First-principles data

1. monoclinic hafnia (P2_1/c, #14), complex of hafnium-site silicon and hafnium-site titanium (SiHf–TiHf), in the q = 0 charge state: r²SCAN (remark: such values missed their lab check, which had only other elements) initial-state ΔBE(Hf 4f) vs. defect-free crystal (single atom at r = 4.2 Å from defect center) 0.30 eV, initial-state ΔBE(Hf 4f) vs. defect-free crystal (single atom at r = 5.1 Å from defect center) -0.36 eV
2. reaction Mo(CH2CHCH2)Cp(CO)2* → Mo(CH2CHCH2)(CO)2* + (Cp)* on Mo(321) precovered with 1.8 CH2CHCH2 per nm², lateral cell area: 1.67 nm²: harmonic transition-state theory on r2SCAN+rVV10//rev-vdW-DF2 (remark: the same calculation in rev-vdW-DF2 missed its lab check on clean surfaces' barriers; the layer rearranges into a higher form than its reference, and a lower one may exist; the search may have missed a lower arrangement of the layer; may be too fast, as any rise to the separated fragments isn't counted) log10 of the reactive sticking probability at 300 °C, assuming no blocking by the layer 0.0